Simulation summary

compound  symmetry  functional  result
SiTaTi  #70  r2SCAN  resistivity–mean free path product along the worst axis 34.1 ×10⁻¹⁶ Ω m²
CaAg5Ga2  Immm  r2SCAN  resistivity–mean free path product along the worst axis 14.8 ×10⁻¹⁶ Ω m²
SrYAu2  P4/mmm  r2SCAN  resistivity–mean free path product along the worst axis 12.7 ×10⁻¹⁶ Ω m²
AgMg4  #139  r2SCAN  resistivity–mean free path product along the worst axis 11.7 ×10⁻¹⁶ Ω m²
HfIr4Mg3  #123  r2SCAN  resistivity–mean free path product along the worst axis 11.3 ×10⁻¹⁶ Ω m²
Ag2BaEuF2Se2  #99  r2SCAN  resistivity–mean free path product along the worst axis 650 ×10⁻¹⁶ Ω m²; transport spin polarization Pt 26 %
Co7Pt6  #166  r2SCAN  resistivity–mean free path product along the worst axis 15.9 ×10⁻¹⁶ Ω m²; transport spin polarization Pt 51 %
AgLa2Sb4  #115  r2SCAN+rVV10  resistivity–mean free path product along the worst axis 93.2 ×10⁻¹⁶ Ω m²
Rh5Sc6Zn  #71  r2SCAN  resistivity–mean free path product along the worst axis 18.3 ×10⁻¹⁶ Ω m²
Al4CuPdY2  #38  r2SCAN  resistivity–mean free path product along the worst axis 47.3 ×10⁻¹⁶ Ω m²
AlCuHf  #187  r2SCAN  resistivity–mean free path product along the worst axis 15.6 ×10⁻¹⁶ Ω m²
Ag4Zn3Zr2  #69  r2SCAN  resistivity–mean free path product along the worst axis 20.9 ×10⁻¹⁶ Ω m²
AlHf3In2PdPt2  #38  r2SCAN  resistivity–mean free path product along the worst axis 365 ×10⁻¹⁶ Ω m²
AlYZn  #187  r2SCAN  resistivity–mean free path product along the worst axis 14.5 ×10⁻¹⁶ Ω m²
Mg3In6Sn2  P1  r2SCAN  resistivity–mean free path product along the worst axis 16.5 ×10⁻¹⁶ Ω m²
Mg6AuIn2  P-62m  r2SCAN  resistivity–mean free path product along the worst axis 17.5 ×10⁻¹⁶ Ω m²
Al3Hf3Ni2Rh  #189  r2SCAN  resistivity–mean free path product along the worst axis 41.1 ×10⁻¹⁶ Ω m²
FeSeY3  #11  r2SCAN  resistivity–mean free path product along the worst axis 141 ×10⁻¹⁶ Ω m²
CoNi2Sc3  #123  r2SCAN  resistivity–mean free path product along the worst axis 14.0 ×10⁻¹⁶ Ω m²; transport spin polarization Pt 38 %
Bi2PdSr6  #189  r2SCAN+rVV10  resistivity–mean free path product along the worst axis 423 ×10⁻¹⁶ Ω m²; transport spin polarization Pt 5 %
Sc8CO3N4  R-3m  r2SCAN  resistivity–mean free path product along the worst axis 17.8 ×10⁻¹⁶ Ω m²
Ag2La  #63  r2SCAN  resistivity–mean free path product along the worst axis 18.5 ×10⁻¹⁶ Ω m²
Pd3Te4  R-3m  r2SCAN+rVV10  resistivity–mean free path product along the worst axis 24.7 ×10⁻¹⁶ Ω m²
C3Mo2Si3Y4  #15  r2SCAN  resistivity–mean free path product along the worst axis 42.8 ×10⁻¹⁶ Ω m²
NbScZn8Zr2  #160  r2SCAN  resistivity–mean free path product along the worst axis 34.7 ×10⁻¹⁶ Ω m²
ErAgSn  P63mc  r2SCAN  resistivity–mean free path product along the worst axis 129 ×10⁻¹⁶ Ω m²
Ga3InPd4Sr2  #115  r2SCAN  resistivity–mean free path product along the worst axis 25.7 ×10⁻¹⁶ Ω m²
Y2ZrRu  Imm2  r2SCAN  resistivity–mean free path product along the worst axis 19.7 ×10⁻¹⁶ Ω m²
CrPt12V3  #123  r2SCAN  resistivity–mean free path product along the worst axis 14.7 ×10⁻¹⁶ Ω m²; transport spin polarization Pt 9 %
Mg14SnSb  P-6m2  r2SCAN  resistivity–mean free path product along the worst axis 17.4 ×10⁻¹⁶ Ω m²
CuPt9Rh2  #123  r2SCAN  resistivity–mean free path product along the worst axis 11.2 ×10⁻¹⁶ Ω m²
PTi  #194  r2SCAN  resistivity–mean free path product along the worst axis 28.5 ×10⁻¹⁶ Ω m²